{"compound": "monoclinic Ca₄Ni₃CoSi₈O₂₄", "space_group": "P2", "method": "r2SCAN+U", "m(Co) [μB]": 2.63}
{"compound": "hexagonal GdPdPtIn", "space_group": "P6₃mc", "method": "DFT (r2SCAN)", "m(Gd) [μB]": 7.08}